DFT results

r²SCAN+D3(BJ)-ATM predicts that the neutral Pt vacancy in a sheet of HfPtSe$_2$Te$_2$ (supercell of 36 atoms) (remark: doubtful) has a density of electronic states g(E) within roughly 0.4 eV on either side of the Fermi level of 0.220 states/eV per atom. r2SCAN meta-GGA predicts that a neutral Si antisite on the Pt site (site 3 of 3) in IrPt$_3$Si$_4$ in Pm (supercell of 32 atoms) has a density of electronic states g(E) within roughly 0.4 eV on either side of the Fermi level of 0.232 states/eV per atom. DFT (PBEsol) gives a neutral N interstitial in Hf$_3$Ge$_2$ in P4/mbm (supercell of 30 atoms) a density of electronic states g(E) within roughly 0.4 eV on either side of the Fermi level of 0.492 states/eV per atom. DFT (PBE) predicts that a Ti substitutional on vanadium in NbV$_2$WSi$_8$ in Pmmm (site fraction 1/4) has a density of electronic states g(E) within roughly 0.4 eV on either side of the Fermi level of 0.347 states/eV per atom. Experimentally, Fe0.5Ni0.5 (alloy, Fm-3m) has an ordered moment of 2.54 μB (single crystal, for Fe, 300 K, disordered, neutron scattering). DFT-LDA gives FeNi in Pm$\bar{3}$m a density of electronic states g(E) within roughly 0.4 eV on either side of the Fermi level of 1.548 states/eV per atom, a spin polarization ratio near the Fermi energy of -73.23 % and a largest atomic spin magnetic moment of 2.517 μB. revPBE gives an Au substitutional on Pd in C11b HfPd$_2$ (site fraction 1/18) a density of electronic states g(E) within roughly 0.4 eV on either side of the Fermi level of 0.492 states/eV per atom. r2SCAN meta-GGA gives AlIn3 in I4/mmm a density of electronic states g(E) within roughly 0.4 eV on either side of the Fermi level of 0.403 states/eV per atom. PBE+D3(BJ) gives a Nb substitutional on Ta in TaMoS$_4$ in P$\bar{6}$m2 (site fraction 1/4) (remark: doubtful) a density of electronic states g(E) within roughly 0.4 eV on either side of the Fermi level of 0.337 states/eV per atom. vdW-DF-cx gives half-Heusler VCoSb (remark: doubtful) a density of electronic states g(E) within roughly 0.4 eV on either side of the Fermi level of 0.997 states/eV per atom and a spin polarization ratio near the Fermi energy of 84.89 %. r²SCAN+rVV10+SOC predicts that Ba$_2$TaSnO$_6$ in P4/mmm has a density of electronic states g(E) within roughly 0.4 eV on either side of the Fermi level of 0.150 states/eV per atom. DFT (PBE) gives a neutral Zr-on-Hf antisite in ZrHfCN in R3m (28-atom cell) a density of electronic states g(E) within roughly 0.4 eV on either side of the Fermi level of 0.242 states/eV per atom. DFT (PBEsol) gives the neutral W vacancy in WCu in P4/mmm (biaxial ε$_∥$ = -3% on (001), 32 atoms/cell) a density of electronic states g(E) within roughly 0.4 eV on either side of the Fermi level of 0.660 states/eV per atom. DFT (PBE) gives the neutral B vacancy in NaPt$_3$B in P6/mmm (supercell of 30 atoms) a density of electronic states g(E) within roughly 0.4 eV on either side of the Fermi level of 0.367 states/eV per atom. DFT (PBE) gives a Cu substitutional on Ni in rammelsbergite (NiAs$_2$) in Pnnm (site fraction 1/8) a density of electronic states g(E) within roughly 0.4 eV on either side of the Fermi level of 0.382 states/eV per atom. DFT-LDA predicts that a neutral H interstitial in Nb$_2$CN in Pmm2 (supercell of 32 atoms) has a density of electronic states g(E) within roughly 0.4 eV on either side of the Fermi level of 0.474 states/eV per atom. DFT (PBEsol) gives CoNiAs$_2$ in Pmma a density of electronic states g(E) within roughly 0.4 eV on either side of the Fermi level of 0.633 states/eV per atom. DFT (PBE) predicts that the neutral Hf vacancy in HfAl$_3$ in C2/m (supercell of 32 atoms) has a density of electronic states g(E) within roughly 0.4 eV on either side of the Fermi level of 0.302 states/eV per atom. DFT (PBEsol) predicts that substitutional Sn in body-centered cubic Nb (site fraction 1/32) has a density of electronic states g(E) within roughly 0.4 eV on either side of the Fermi level of 1.238 states/eV per atom. r2SCAN meta-GGA gives a Nb substitutional on Hf in C15 HfMo$_2$ (site fraction 1/8) a density of electronic states g(E) within roughly 0.4 eV on either side of the Fermi level of 0.515 states/eV per atom. DFT (PBE) predicts that a N substitutional on C in Zr$_2$CSn MAX phase (site fraction 1/8) has a density of electronic states g(E) within roughly 0.4 eV on either side of the Fermi level of 0.407 states/eV per atom. GFN1-xTB (tight binding) predicts that the neutral Si vacancy (site 4 of 4) in GeSi$_4$C in P3m1 (supercell of 24 atoms) has a density of electronic states g(E) within roughly 0.4 eV on either side of the Fermi level of 0.307 states/eV per atom. PW91 gives famatinite-type Cu$_3$AsSe$_4$ a density of electronic states g(E) within roughly 0.4 eV on either side of the Fermi level of 0.390 states/eV per atom. r2SCAN meta-GGA predicts that a neutral F vacancy in silver subfluoride (Ag2F) in P-3m1 (27-atom cell) has a density of electronic states g(E) within roughly 0.4 eV on either side of the Fermi level of 0.136 states/eV per atom. r2SCAN meta-GGA gives TaWSSe3 in P3m1 a density of electronic states g(E) within roughly 0.4 eV on either side of the Fermi level of 0.339 states/eV per atom. DFT (PBE) gives a Sn substitutional on Bi in maldonite (Au$_2$Bi) (site fraction 1/8) (remark: doubtful) a density of electronic states g(E) within roughly 0.4 eV on either side of the Fermi level of 0.246 states/eV per atom. DFT (PBEsol) predicts that a Cs substitutional on Rb in RbAgF$_3$ in I4/mcm (site fraction 1/6) has a density of electronic states g(E) within roughly 0.4 eV on either side of the Fermi level of 0.264 states/eV per atom. GFN1-xTB (tight binding) predicts that a neutral H interstitial in Si5C2Ge3 in R3m (30-atom cell) has a density of electronic states g(E) within roughly 0.4 eV on either side of the Fermi level of 0.135 states/eV per atom. r2SCAN meta-GGA gives Co$_3$Cu$_2$ in P$\bar{3}$m1 a density of electronic states g(E) within roughly 0.4 eV on either side of the Fermi level of 0.602 states/eV per atom, a spin polarization ratio near the Fermi energy of -54.90 % and a largest atomic spin magnetic moment of 1.785 μB. DFT (PBE) predicts that the neutral Ti vacancy (site 1 of 2) in HfTi$_4$N$_5$ in C2/m (supercell of 30 atoms) has a density of electronic states g(E) within roughly 0.4 eV on either side of the Fermi level of 0.315 states/eV per atom. r²SCAN+rVV10 predicts that a vanadium substitutional on W (next to 2 Re and 6 W) in W$_6$Re in C2/m (V doping level: 8.33%) has a density of electronic states g(E) within roughly 0.4 eV on either side of the Fermi level of 0.556 states/eV per atom. DFT (PBEsol) predicts that a neutral Ta-on-W antisite in W2Ta3 in Fmmm (35-atom cell) has a density of electronic states g(E) within roughly 0.4 eV on either side of the Fermi level of 0.882 states/eV per atom. r2SCAN meta-GGA gives a Bi substitutional on Nb (next to 6 N) in TaNb$_2$CN$_2$ in P3m1 (site fraction 1/8) a density of electronic states g(E) within roughly 0.4 eV on either side of the Fermi level of 0.384 states/eV per atom.